{"formula": "amorphous InGaZnO4 of low density (4.75 g/cm³)", "case": "Ga atom (with a share of the trapped electrons; neighbours O at 1.83, 1.93 and 2.04 Å; nearest metal In at 2.81 Å; 1.52 Å from the defect) at an O vacancy (charge 0; the missing O was bonded to 1 In and 2 Ga; nearest metals Ga at 1.5 Å, In at 1.9 Å, Ga at 2.7 Å, Zn at 3.2 Å and Zn at 3.3 Å)", "xc": "r²SCAN ΔSCF", "remark": "not checked against measurements; a learned potential made the glass", "core-level Ga 2p binding-energy shift (relative to its element's mean in the defect-free film) [eV]": -0.52}
{"formula": "α-cristobalite SiO2(101) slab bearing 4.9 single silanols (≡Si-OH) per square nanometer of surface", "case": "loss peak (mostly the O-H stretch of OH bonded to Si) in the infrared difference spectrum (after less before, reacting groups only, field normal to the surface, 20 cm-1 line width) of the step O-H* + Hf(OMe)4 → O-Hf(OMe)3* + MeOH, cell covering 1.6 square nanometres", "xc": "r²SCAN+rVV10", "remark": "not checked against measurements; the product may have lower forms", "infrared intensity lost (per cell, as that of one line of the same height) [km/mol]": 12}